DFT results

MACE-MPA-0+D3(BJ) (machine-learned potential) gives Al4NP3 [R3m, no. 160] a lowest Γ-point phonon frequency excluding acoustic modes (imaginary reported as negative) of 81.98 1/cm.